4H-SiC, Ag on the Si site (Ag_{Si}), 4H, Si(h) site, charge state -1, 2 unpaired electrons, free-carrier scattering neglected, defect concentration 1×10²⁰ cm⁻³, directionally averaged / PBEsol (partly with r2SCAN force constants) + T-matrix and Boltzmann transport (remark: the same calculation in r2SCAN missed its lab check on dopants that give free carriers; the defect's scattering is probably a little low; leaves out scattering by the defect's spin or reorientation; may not be converged in the phonon mesh; rough, as its electronic state depends on the k-points; the force constants are rough; sensitive to a small gap between the defect's levels) / κ_L at 200 K: 163 W m⁻¹ K⁻¹ / κ_L at 400 K: 89.0 W m⁻¹ K⁻¹ / κ_L at 600 K: 66.0 W m⁻¹ K⁻¹
GaSb-I, Na on the Ga site (Na_{Ga}), 1E20 defects/cm3 of charge -2, Na shifted off its lattice site (interstitial-like, adjacent vacancy), phonon scattering by carriers not included / PBEsol (partly with r2SCAN force constants) + T-matrix and Boltzmann transport (remark: the same calculation in r2SCAN missed its lab check on dopants that give free carriers; the defect's scattering is probably a little low; from a small supercell, whose images affect the defect strongly; the host's gap nearly or wholly closes in this functional) / κ_L at 200 K: 12.7 W m⁻¹ K⁻¹ / κ_L at 400 K: 7.81 W m⁻¹ K⁻¹ / κ_L at 600 K: 5.71 W m⁻¹ K⁻¹
ZnInGaO4 (R3m), Co on Zn's site, ordered model, neutral, 3 unpaired electrons, 1e20 defects/cm³, averaged over directions / HSE06 (partly with r2SCAN force constants) + T-matrix and Boltzmann transport (remark: the same calculation in r2SCAN missed its lab check; leaves out scattering by the defect's spin or reorientation; the real, disordered material conducts heat much less well) / κ_L at 200 K: 42.8 W m⁻¹ K⁻¹ / κ_L at 400 K: 17.1 W m⁻¹ K⁻¹ / κ_L at 600 K: 10.6 W m⁻¹ K⁻¹
tetragonal rutile SnO2, Cu on the Sn site (Cu_{Sn}), 1 × 10^20 defects per cm^3, each with charge -1 and 2 unpaired electrons, no scattering by free carriers, mean over crystal directions / r2SCAN + T-matrix and Boltzmann transport (remark: this method missed its lab check on dopants that give free carriers; the defect's scattering is probably a little low; leaves out scattering by the defect's spin or reorientation) / κ_L at 200 K: 63.0 W m⁻¹ K⁻¹ / κ_L at 400 K: 29.5 W m⁻¹ K⁻¹ / κ_L at 600 K: 19.3 W m⁻¹ K⁻¹
AlSb (F-43m), vacancy on Sb's site, charge +1, no free-carrier scattering, 1e20 defects/cm³ / r2SCAN + T-matrix and Boltzmann transport (remark: this method missed its lab check on dopants that give free carriers; the defect's scattering is probably a little low; a lower structure may have been missed; this charge state may not be the stable one) / κ_L at 200 K: 17.5 W m⁻¹ K⁻¹ / κ_L at 400 K: 11.4 W m⁻¹ K⁻¹ / κ_L at 600 K: 8.83 W m⁻¹ K⁻¹